We ran GGA-PBE on a (111)-oriented surface of L12 PdPt3 (11.4 Å thick film) and found that its workfunction is 5.53 eV.
When a (001)-oriented surface of orthorhombic platinum monosilicide (#62) (11.8 Å thick film) is calculated with rev-vdW-DF2, the workfunction is 4.91 eV. As measured, PtSi (Pnma) has a work function of 5.4 eV (approximate mid-value of reported values).
When a (001) film of CoRu (about 12 Å thick, with Mn for the outermost Ru) is calculated with GGA-PBEsol, the workfunction is 4.74 eV.
When a (110)-oriented surface of TiTaRu2 (#123) (8.7 Å thick film) is calculated with LDA, the workfunction is 4.85 eV.
When a (110)-oriented surface of titanium mononitride (8.9 Å thick film) is calculated with GGA-PBEsol, the workfunction is 3.13 eV. As measured, TiN (Fm-3m) has a work function of 3.74 eV.
We ran HSE on a (001)-oriented surface of WMo2Si6 (#21) (6.6 Å thick film) and found that its workfunction is 4.27 eV.
When a (010)-oriented surface of TiIrSi2 (#11) (8.0 Å thick film) is calculated with GGA-PBEsol, the workfunction is 4.85 eV.
When the (110) surface of CoGe (Pm-3m) (8.2 Å film) is calculated with GGA-PBEsol, the workfunction is 4.69 eV.
When a (110)-oriented surface of HfTiGe2Si2 (#22) (6.4 Å thick film) is calculated with r2SCAN+rVV10, the workfunction is 4.75 eV.
When a (110)-oriented surface of Ru2Pt2NiAl5 (#99) (6.5 Å thick film) is calculated with GGA-PBEsol, the workfunction is 4.67 eV.
We ran vdW-DF-cx on a two-dimensional (2D) nanosheet of GeScSbSe4 (#160) (1L nanosheet) (remark: doubtful) and found that its workfunction is 4.96 eV.
We ran GGA-PBE on a (110)-oriented surface of HfTaC2 (#123) (4.5 Å thick film) and found that its workfunction is 3.10 eV.